Crystal	Symmetry	System	Method	Largest lasting moment of a d shell in the paramagnet [μB]	Largest instantaneous moment of a d shell [μB]
tetragonal lanthanum cobalt platinum arsenide (La$_2$Co$_3$PtAs$_4$)	P-4m2	neutral La-on-Co antisite (La$_{Co}$) (4-fold site), 30-atom cell	PBEsol+DMFT	0.671	1.501
monoclinic P2 Rb1 S7 V1	C2	-	PBEsol+DMFT	2.049	2.355
Ti3VO8	C222	-	PBEsol+DMFT	0.946	1.531
triclinic Mo3 S3 Te5 V1	P1	neutral Te monovacancy (v$_{Te}$) (site 4 of 5), 24-atom cell	PBEsol+DMFT	0.407	1.948